Simulation summary

bare Co(0001) surface, ordered monolayer of the carboxylic acid C11H5F17O2 (R-COOH → RCOO* + ½ H2, R = 1H,1H,2H,2H-perfluorodecyl), 3.17 molecules per nm², 1 per cell by BEEF-vdW on rev-vdW-DF2 geometries (remark: not checked against measurements; uncertain by about 0.2 μB) → change in the ferromagnetic slab's spin moment on coating 0.0 μB per molecule
bare Ni(111) surface, ordered monolayer of the alcohol C8H18O (R-OH → RO* + ½ H2, R = octyl), 3.85 molecules per nm², 1 per cell by r2SCAN+rVV10 on rev-vdW-DF2 geometries (remark: not checked against measurements; uncertain by about 0.2 μB) → change in the ferromagnetic slab's spin moment on coating -0.2 μB per molecule